Calculated properties

1. gas-phase formation of Rh(C<sub>2</sub>H<sub>5</sub>)<sub>3</sub> and Zn(C<sub>2</sub>H<sub>5</sub>)Cl from Rh(C<sub>2</sub>H<sub>5</sub>)<sub>2</sub>Cl and Zn(C<sub>2</sub>H<sub>5</sub>)<sub>2</sub> via ligand exchange: CCSD(T)//ωB97X-D3(BJ) (remark: not checked against measurements) reaction enthalpy at 298 K -46.0 kJ/mol
2. amorphous phase of In-Ga-Zn-O with 1:1:4 cation stoichiometry, Zn atom (bonded to 4 O; 3.48 Å from the defect) at interstitial H (charge +1; as a hydroxyl; nearest metals Zn at 2.4 Å, Ga at 2.4 Å, Zn at 2.6 Å, In at 2.7 Å and Ga at 3.3 Å): LAK on r2SCAN geometries (remark: such values missed their lab check; a learned potential made the glass; includes a lasting rearrangement of the glass) quadrupole coupling C_Q of ⁶⁷Zn 21.4 MHz
3. Ge dangling bond backed by two O and one Ge near the GeO<sub>2</sub>/Ge(001) interface (model 2), 1.1 Å into the amorphous GeO2 from interface 1, total charge 0, reaction: Ge• + NH3 → Ge-NH2 + H: RPBE + transition-state theory with a kT/h prefactor (remark: one path at one site in one model; the bonds that change differ from those named; the released atom ends up bonded, not free; a carrier stays in the bands, so the reacting atoms have another charge; not checked against measurements) log10 of the zero-point-corrected forward rate per second (at 125 °C) -3.9, log10 of the zero-point-corrected forward rate per second (at 400 °C) 3.2, log10 of the zero-point-corrected reverse rate per second (at 125 °C) 1.8, log10 of the zero-point-corrected reverse rate per second (at 400 °C) 6.6
4. zinc-blende SiGe in F-43m, interstitial vanadium (V, which isn't a vacancy), an ordered alloy, charge 0, spin 1/2, about C3v symmetry, nucleus: Si with 4 Ge at 2.38 to 2.42 Å and 1 V at 2.53 Å, 2.53 Å from the atom with the most spin: DD-PBE0 on HSE06 geometries (remark: the ground state is unsure; the isotropic part lacks core polarization) isotropic ²⁹Si hyperfine coupling a 29.4 MHz, axial ²⁹Si hyperfine coupling b (A∥ = a + 2b) -0.32 MHz
5. bare Ru(0001), C atom (bonded to 3 H and Hf, and to 3 Ru of the surface) of intact adsorbed HfCp2Me2, coverage 0.99 per nm²: r2SCAN+rVV10 (remark: partly dissociated, with a bond stretched by over 18%) shortest bond length C-H 1.11 Å, longest bond length C-H 1.16 Å, bond length C-Hf 2.76 Å, shortest bond length C-Ru (to the surface) 2.16 Å, longest bond length C-Ru (to the surface) 2.34 Å, height above the adsorbate-free surface's top heavy atom 1.7 Å
6. initially clean GaAs(110) surface with Cl added to a coverage of 3.0 × 10¹⁴ cm⁻², recoil ejection of As from the surface, kick along the outward normal to the As atom, which has 2 As-Ga and 1 As-As bonds to the surface and lies 0.50 Å below the highest atom, 1.35 nm² cell at 0 K: PBEsol on r2SCAN geometries (remark: not checked against measurements) frozen-atom removal energy (to take neutral As far away with every atom frozen) 5.39 eV
7. crystalline InGaZnO<sub>4</sub> (R3m) containing 7.7×10²⁰ cm⁻³ of substitutional Sb on 6.25% of the Ga positions, separate Ga and Zn layers, neutral dopants (periodic supercell), pristine r2SCAN lattice, site symmetry 3m, spin-orbit coupling excluded: TASK on r2SCAN geometries (remark: not checked against measurements; another form is close in energy, and other methods may prefer it) calculated mean energy of the impurity band in the gap (above the valence band edge) 1.91 eV, calculated bottom of the impurity band in the gap (above the valence band edge) 1.71 eV, calculated top of the impurity band in the gap (above the valence band edge) 1.96 eV, filling of the impurity band in the gap 100 %, share on Sb of the impurity band in the gap 32 %, share on Sb's neighbors of the impurity band in the gap 49 %
8. amorphous Ga-Zn mixed oxide with a molar Ga-to-Zn ratio of 1:5, Zn atom (bonded to 4 O; 2.64 Å from the defect) at interstitial H (charge +1; as a hydroxyl; nearest metals Zn at 2.5 Å, Zn at 2.6 Å, Zn at 2.6 Å, Zn at 2.7 Å and Zn at 2.7 Å): DFT (r2SCAN) (remark: such values missed their lab check; a learned potential made the glass; includes a lasting rearrangement of the glass) quadrupole coupling C_Q of ⁶⁷Zn 16.9 MHz, field-gradient asymmetry η 0.28
9. α-cristobalite SiO<sub>2</sub>(101) surface with 4.9 single silanol groups per nm², band of the symmetric C-H stretch of CH3 bonded to Si (3 modes per cell) at the reacting site before the step O-SiMe3* + SiCl4 → O-SiCl3* + SiMe3Cl (earlier: SiMe3(NMe2) binds at O-H and loses NMe2 as HNMe2), computational cell 1.6 nm² in area: r2SCAN+rVV10 (remark: such values missed their lab check in r2SCAN+rVV10) harmonic wavenumber (intensity-weighted mean) 3008 cm-1, anharmonic wavenumber (Morse estimate) 2882 cm-1, harmonic wavenumber with D in place of H 2162 cm-1
10. hexagonal La<sub>2</sub>O<sub>3</sub> in No. 164, substitutional cobalt impurity at the lanthanum site, charge +3, spin 5/2, about Cs symmetry, nucleus: La with 7 O at 2.35 to 2.69 Å, 3.97 Å from the atom with the most spin, mean of 2 alike: PBEsol on HSE06 geometries (remark: a lower, rearranged state exists; not a gapped ground state in this method) net spin on the atom (in its Voronoi cell) 0.008 electrons
11. Cl at the Σ9 (114)[1-10] symmetric tilt grain boundary in bcc W, interstitial, 1.17 solute atoms per nm²: r2SCAN + Landauer transport (remark: this method missed its lab check on pure metals' clean boundaries; may not be converged) specific resistance added to the clean boundary's 0.17 fΩ m², specific resistance 1.49 fΩ m², mean electron reflection probability 56.5 %, Landauer conductance per area 0.3786 ×10¹⁵ S/m²
12. hafnon (HfO<sub>4</sub>Si), diffusion of interstitial carbon, path: the lowest for long-range travel along one line, charge +4: DFT (r2SCAN) (remark: not checked against measurements) migration barrier 2.13 eV
13. amorphous Ga-Zn mixed oxide with a molar Ga-to-Zn ratio of 1:1, O atom (bonded to 2 Ga and 1 Zn; 3.55 Å from the defect) at interstitial H (charge +1; as a hydroxyl; nearest metals Zn at 2.3 Å, Zn at 2.4 Å, Zn at 2.4 Å, Zn at 2.6 Å and Ga at 3.6 Å): DFT (r2SCAN) (remark: such values missed their lab check; a learned potential made the glass) quadrupole coupling C_Q of ¹⁷O 4.14 MHz, field-gradient asymmetry η 0.27
14. elementary step HfBr* → Hf* + Br* on Hf/N-terminated HfN(100): harmonic transition-state theory on r2SCAN+rVV10//rev-vdW-DF2 (remark: the same calculation in rev-vdW-DF2 missed its lab check on barriers) log10 of the forward rate constant in s⁻¹ (200 °C) 5.5, log10 of the forward rate constant in s⁻¹ (300 °C) 6.7, log10 of the forward rate constant in s⁻¹ (400 °C) 7.6, log10 of the backward rate constant in s⁻¹ (300 °C, per site at unit coverages) 10.9
15. PH<sub>3</sub> adsorbed at the bare (100) facet of ZrN, coverage 0.73 × 10¹⁴ cm⁻², molecular state: r2SCAN+rVV10 (remark: the program warned about an electronic state) deformation energy of the surface 0.05 eV, deformation energy of the adsorbate 0.02 eV, interaction energy of the deformed adsorbate and surface -0.84 eV, nonlocal dispersion term of the adsorption energy -0.19 eV, zero-point energy change on adsorption 0.05 eV, highest harmonic wavenumber of the adsorbate 2372 cm-1
16. reaction MoH2(EtCp)2* → MoH(EtCp)2* + H* on Mo(110) precovered with 1.7 (EtCp) per nm², slab area 1.75 × 10⁻¹⁴ cm² per cell: harmonic transition-state theory on rev-vdW-DF2 (remark: this method missed its lab check on clean surfaces' barriers; an adsorbate's ring lies on the surface, and has nearly left its metal; may be too fast, as any rise to the separated fragments isn't counted) log10 of the forward rate constant in s⁻¹ (200 °C) 11.4, log10 of the forward rate constant in s⁻¹ (300 °C) 11.7, log10 of the forward rate constant in s⁻¹ (400 °C) 11.9
17. single Ge atom adsorbed on monolayer 1T-PtS<sub>2</sub>: HSE06//r2SCAN+rVV10 (remark: the same calculation in r2SCAN+rVV10 missed its lab check on barriers) hopping diffusion barrier in the easiest direction 0.087 eV
18. hydrogen interstitial in low-density a-InGaZnO<sub>4</sub> with a density of 4.75 g cm⁻³, simulation cell of 168 atoms, sample ID 4: r2SCAN + transition-state theory (remark: a learned potential made the glass; the activation energy is too high, to judge by measurements) activation energy of the defect's diffusivity (charge +1, 100 to 400 °C) 1.04 eV
19. the gas-phase ligand exchange SiH2ClCH3 + Al(CH3)3 → SiH2(CH3)2 + Al(CH3)2Cl: r2SCAN-D4//ωB97X-D3(BJ) (remark: not checked against measurements) activation enthalpy at 298 K (from separated reactants, singlet path) 65.3 kJ/mol
20. amorphous In-Zn mixed oxide with a molar In-to-Zn ratio of 2:1, O atom (neighbours Zn at 2.06 Å (which has 4 O), In at 2.17 Å (5 O), In at 2.18 Å (6 O), In at 2.18 Å (5 O); 3.25 Å from the defect) at an O vacancy (charge 0; the missing O was bonded to 3 In and 1 Zn; nearest metals In at 1.6 Å, Zn at 1.8 Å, In at 2.0 Å, In at 2.9 Å and In at 3.7 Å), broadened by 1 eV, energy scale aligned to the experimental peak of ZnO: r2SCAN with a full core hole (remark: such values missed their lab check; a learned potential made the glass; includes a lasting rearrangement of the glass) onset of the O K-edge absorption (where the cross-section reaches 0.25 Mb) 531.47 eV, centroid of the O K-edge absorption (over 528 to 548 eV) 538.13 eV, peak energy of the O K-edge absorption (1st of 2 peaks) 534.5 eV, peak energy of the O K-edge absorption (2nd of 2 peaks) 538.3 eV
21. HF<sub>2</sub>⁻-driven Si-O bond-breaking step of Si(CH<sub>3</sub>)<sub>2</sub>-O within the low-k organosilicate model ring Si(CH<sub>3</sub>)<sub>2</sub>O(SiH<sub>2</sub>O)<sub>3</sub>, in water, 1 M etchant, 3 more waters treated explicitly, associative channel: ωB97M-V/SMD//B3LYP-D4 (remark: this method missed its lab check) Gibbs energy barrier at 25 °C (largest rise from the reactants or any minimum reached first) 71.2 kJ/mol, log10 of the Eyring rate per bond in s⁻¹ (25 °C, 1 mol/L of etchant) 0.3, log10 of the second-order Eyring rate constant per bond in L mol⁻¹ s⁻¹ (25 °C, dilute limit) 0.3
22. diamond cubic Si in No. 227, carbon–indium complex (C<sub>Si</sub>–In<sub>Si</sub>), charge 0, spin 1/2, about Cs symmetry, nucleus: Si with 4 Si at 2.36 Å, 3.78 Å from the atom with the most spin, mean of 2 alike, the lower in isotropic coupling's size of 2 such: PBEsol on HSE06 geometries (remark: the cell is far too small for this state; the isotropic part lacks core polarization) isotropic ²⁹Si hyperfine coupling a -1.76 MHz, axial ²⁹Si hyperfine coupling b (A∥ = a + 2b) -1.70 MHz
23. amorphous In-Ga-Zn oxide (In:Ga:Zn = 5:1:3), Zn atom (bonded to 4 O; 3.15 Å from the defect) at an O vacancy holding one H (charge -1; as H on metal; the missing O was bonded to 1 In, 1 Ga and 1 Zn; nearest metals Zn at 1.5 Å, In at 2.1 Å, Ga at 2.5 Å, Zn at 3.3 Å and Zn at 3.4 Å): DFT (r2SCAN) (remark: not checked against measurements; a learned potential made the glass; it may ionize in a larger cell; metals trap two of the electrons, and in HSE06 such forms are almost never as stable as charge +1; without the cell's charged background, about 0.2 eV higher per unit of positive charge; with the core hole its sign may differ) initial-state Zn 1s binding-energy shift (relative to its element's mean in the defect-free film) -0.14 eV, initial-state Zn 1s binding-energy shift (relative to the same atom without the defect) -0.25 eV
24. single Ta_ad on bare, dimerized Ge(100) (buckled, p(2×2)): transition-state theory on r2SCAN+rVV10 (remark: this method missed its lab check on barriers; it lies within the top layers, so is no ordinary adatom; may depend on the cell and k-mesh; assumes that the spin changes freely along the path) rate per path of hopping in the easiest direction (25 °C) 3.7e-28 s⁻¹, rate per path of hopping in the easiest direction (100 °C) 4.4e-20 s⁻¹, rate per path of hopping in the easiest direction (250 °C) 7.2e-11 s⁻¹, rate per path of hopping in the easiest direction (400 °C) 9.2e-06 s⁻¹
25. wurtzite GaN in P63mc, interstitial Cl, charge +1: DFT (r2SCAN) on-site force constant of Cl (softest direction) 3.9 eV/Å², on-site force constant of Cl (intermediate direction) 15.4 eV/Å², on-site force constant of Cl (stiffest direction) 36.2 eV/Å²
26. O_i near the a-HfO<sub>2</sub>/a-InGaZn<sub>4</sub>O<sub>7</sub> interface, in amorphous InGaZn<sub>4</sub>O<sub>7</sub>, 5.1 Å from interface 2, coordinated by 2 Ga and 2 Zn in charge state 0 and by 2 Ga and 2 Zn in charge state -2: DFT (r2SCAN) (remark: one site in one model; the defect moves or rebonds away from this site; the same calculation in HSE06 missed its lab check) effective correlation energy U (charge -1) -0.26 eV
27. formation of Al(CH<sub>3</sub>CH(CH<sub>2</sub>)CH<sub>3</sub>)Cl* and CH<sub>3</sub>CH(CH<sub>2</sub>)CH<sub>3</sub>* from Al(CH<sub>3</sub>CH(CH<sub>2</sub>)CH<sub>3</sub>)2Cl* on the Ni<sub>2</sub>Al<sub>3</sub>(10-11) slab terminated by Al atoms: r2SCAN+rVV10//rev-vdW-DF2 (remark: the same calculation in rev-vdW-DF2 missed its lab check) activation barrier from the adsorbed reactant 0.42 eV, energy of the transition state relative to the gas-phase reactant -1.66 eV
28. AsIn in No. 216, biaxial tension, ε<sub>xx</sub> = ε<sub>yy</sub>, σ<sub>zz</sub> = 0, z ⊥ (100): DFT (r2SCAN) (remark: not checked against measurements) ideal biaxial strength (first peak of the true stress) 8.58 GPa, engineering biaxial strain at the peak stress 20 %, ratio of the ideal strength to the biaxial modulus 0.109
29. clean Au(111), band of the symmetric C-H stretch of CH3 bonded to Si (3 modes per cell) at the reacting site after the step SiMe3(NMe2) → SiMe3* + NMe2*, computational cell 1.2 nm² in area: DFT-PBEsol (remark: not checked against measurements; the real surface's full reconstruction is left out; the product may have lower forms) infrared intensity (per cell, field normal to the surface) 3.9 km/mol
30. B<sub>2</sub>Ta in No. 191, vacancy-mediated molybdenum diffusion, substituting for Ta, as a complex with a vacant Ta site: RPBE on r2SCAN geometries (remark: not checked against measurements) solute-vacancy binding energy (positive if they attract) 0.02 eV
31. amorphous phase of In-Ga-Zn-O with 3:2:1 cation stoichiometry, O atom (bonded to 2 In and 2 Ga; 2.51 Å from the defect) at an O vacancy holding one H (charge -1; as H on metal; the missing O was bonded to 2 In and 1 Ga; nearest metals Ga at 1.9 Å, In at 2.3 Å, In at 2.3 Å, In at 3.3 Å and In at 3.5 Å): DFT (r2SCAN) (remark: such values missed their lab check; a learned potential made the glass; it may ionize in a larger cell; metals trap two of the electrons, and in HSE06 such forms are almost never as stable as charge +1) quadrupole coupling C_Q of ¹⁷O -1.78 MHz, field-gradient asymmetry η 0.26
32. w-AlN, substitutional molybdenum impurity at the aluminum site, spin magnetic moments of 0 and 1 μB in charge states +3 and +2, respectively: hybrid DFT (HSE06) (remark: such energies were too low in their lab check) vertical emission energy if radiative (electron capture at charge +3) 3.81 eV, vertical photoionization energy (electron release from charge +2) 5.37 eV, vertical emission energy if radiative (hole capture at charge +2) 0.23 eV, vertical photoionization energy (hole release from charge +3) 1.78 eV